DFT results

Compound & Symmetry & System & Theory & Remark & Result & experiment \\
\hline
Na2K2SSe & P4mm & - & r2SCAN & - & heat of formation -1.07 eV atom⁻¹ & - \\
BeCu$_2$SnTe$_4$ & I$\bar{4}$ & - & MACE-MPA-0 (machine-learned potential) & - & V/N 27.8 Å³/atom & - \\
HgGaBr$_4$ & P$\bar{1}$ & under an applied pressure of 3 GPa & HSE06+D3(BJ) & - & theoretical band gap 3.37 eV & - \\
NaIrSe$_2$ & P$\bar{3}$m1 & - & GAM & - & B$_0$ 52 GPa & - \\
Cs$_3$Ta$_2$NbO$_9$ & Cmmm & - & PBEsol & - & V/N 13.7 Å³/atom & - \\
Gd2S3-type scandium sesquioxide & - & - & WC & - & theoretical band gap 2.31 eV & Sc2O3 (Ia-3): band gap 6.0 eV (approximate) \\
Sr$_2$In$_2$O$_2$Te$_3$ & C2/m & at the lattice parameters of Sr$_2$Bi$_2$O$_2$Te$_3$ & HSE06 & - & theoretical band gap 0.87 eV & - \\
Cs$_2$CaI$_2$Cl$_2$ & I4/mmm & - & PET-MAD-S 1.6 (machine-learned potential) & - & heat of formation -2.18 eV atom⁻¹ & - \\
ZrVI$_6$ & P$\bar{3}$1m & under an applied pressure of 8 GPa & HSE06+D3(BJ) & not the ground state & largest single-site spin moment (m$_{max}$) 2.493 Bohr magnetons & - \\
Hf$_2$ZrRh & P4/mmm & -0.8% [110] uniaxial strain & PET-MAD-S 1.6 (machine-learned potential) & - & lowest q = 0 optical phonon frequency ν$_{opt}$ (minus sign if imaginary) 83.40 cm⁻¹ & - \\
KTlGe$_2$Br$_6$ & R3 & - & HSE06 & without LO-TO splitting & highest optical phonon frequency at Γ 222 cm⁻¹ & - \\
Hf$_2$GaC & P6$_3$/mmc & - & optB88-vdW & - & DOS within ~0.2 eV of E$_F$ 0.306 states/eV per atom & - \\
Sn$_2$PbSi & I$\bar{4}$2d & uniaxial strain ∥ [110]: +2%, transverse dimensions constant & r2SCAN & without LO-TO splitting & highest optical phonon frequency at Γ 314 cm⁻¹ & - \\
TiNiSi$_4$ & R$\bar{3}$m & -0.75% [11$\bar{2}$0] uniaxial strain & PET-OMat-S (machine-learned potential) & - & ΔE vs. the undeformed cell 0.307 meV atom⁻¹; σ$_{uniaxial}$ (tensile > 0) -0.917 GPa & - \\
zinc-blende CdS & F-43m & +4.5% shear strain between [110] and [001] & HSE06 & - & theoretical band gap 1.80 eV & unstrained CdS (sphalerite, F-43m): band gap 2.42 eV (298 K) \\
Ti$_4$PdPt$_3$Ge$_4$ & P$\bar{4}$3m & - & r2SCAN & without LO-TO splitting & highest optical phonon frequency at Γ 291 cm⁻¹ & - \\
Fr$_2$ZnF$_5$ & P4/mmm & -2% [110] uniaxial strain & HSE06 & - & V/N 23.1 Å³/atom & - \\
ZrNi$_4$Ag & F$\bar{4}$3m & biaxial ε$_∥$ = +1.2%, (001) plane & LDA & - & DOS within ~0.2 eV of E$_F$ 0.702 states/eV per atom; ΔE vs. the undeformed cell 4.203 meV atom⁻¹; mean in-plane stress (negative in compression) 4.370 GPa & - \\
SrMgPdGe$_2$ & I$\bar{4}$m2 & - & PBEsol & - & B$_0$ 73 GPa & - \\
Y$_2$TeSeH$_2$ & P$\bar{6}$m2 & - & LDA & - & directional harmonic mean hole mass ⟨1/m$_h$*⟩⁻¹ 0.169 m_0 & - \\
HgZn$_5$S$_6$ & C222 & - & r2SCAN & without LO-TO splitting & highest optical phonon frequency at Γ 329 cm⁻¹ & - \\
LuScIn$_4$S$_8$ & C2/m & biaxial ε$_∥$ = -1%, (010) plane & r2SCAN & - & V/N 23.7 Å³/atom & - \\
InAl$_3$AsSb$_3$ & R3m & - & r2SCAN & - & V/N 29.2 Å³/atom & - \\
BaZnMgTe$_3$ & Cmcm & - & r2SCAN & - & lowest q = 0 optical phonon frequency ν$_{opt}$ (minus sign if imaginary) -57.07 cm⁻¹ & - \\
BaSr$_3$SbBr$_5$ & Imm2 & - & HSE06 & doubtful: it includes the strain energy of another functional's geometry & E$_{mix}$ (ref. Sr$_4$SbBr$_5$ and Ba$_4$SbBr$_5$, both C2/m) -3.503 meV atom⁻¹ & - \\
Au3NbTe4 & P-43m & - & PBEsol & - & stiffness matrix element C44 15.82 GPa; Poisson's ratio from the Hill-averaged bulk and shear moduli 0.261; polycrystalline longitudinal sound velocity 2.562 km s⁻¹; transverse wave speed c$_T$ in a polycrystalline solid 1.456 km s⁻¹; Debye temperature derived from elastic moduli 155.6 K & - \\
Al$_2$Si$_2$O$_7$ & C2/m & at the lattice parameters of Sc$_2$Si$_2$O$_7$ & HSE06 & - & average distance from each atom to its closest neighbor 1.725 angstrom; avg. NN distance at the Al site (6 neighbors) 2.085 angstrom & - \\
AgAlSnS$_4$ & I$\bar{4}$ & - & r2SCAN & - & m$_e$* 0.29 m_0 & - \\
ScTiNi$_4$Al$_2$ & P4/mmm & at the lattice parameters of ScTiCu$_4$Al$_2$ & HSE06 & - & theoretical band gap 0.00 eV & - \\
Al$_{4}$GaInN$_{2}$As$_{4}$ & Cm, monoclinic & - & PET-OMat-S (machine-learned potential) & - & heat of formation -0.31 eV atom⁻¹ & - \\
rock-salt indium mononitride & - & +1% [111] uniaxial strain & TM & - & DOS within ~0.2 eV of E$_F$ 0.022 states/eV per atom; ΔE vs. the undeformed cell 1.007 meV atom⁻¹; σ$_{uniaxial}$ (tensile > 0) 2.798 GPa & - \\
CaTl$_2$I$_4$ & C2/m & under an applied pressure of 2 GPa & PBEsol & - & mass per unit volume 6.515 g/cc; average distance from each atom to its closest neighbor 3.124 angstrom; minimum distance from Tl to its nearest neighbors 3.359 angstrom; longest Tl–neighbour distance in the first coordination sphere 3.466 angstrom; volumetric strain -13.78 % & - \\